First-principles data

Crystal & System & Method & Remark & log10[r_uptake(bare Si)/r_uptake(dried SiO2)] at 500 °C (lower bound) & log10[r_uptake(bare Si)/r_uptake(dried SiO2)] at 600 °C (lower bound) & log10 uptake rate ratio (bare Si over dried SiO2, 500 °C, upper bound) & log10 uptake rate ratio (bare Si over dried SiO2, 600 °C, upper bound) \\
\hline
bare Si(100), with buckled dimers (p(2×2)) versus dried amorphous SiO2, with strained, exposed Si and 1.4 free OH per nm² & initial uptake of AsH3 with no inhibitor, precursor partial pressure 10 Pa & transition-state theory on optB88-vdW//r2SCAN+rVV10 (no better than guessing on published processes) & r2SCAN+rVV10 missed its lab check on sticking probabilities; first steps on ideal surfaces, not a film's selectivity; one patch of a glass that a learned potential made; the limits are for a further step that takes 1 s or no time; the slab has a lower form; this approach missed its lab check on selectivity & 4.3 & 2.3 & 8.1 & 8.7 \\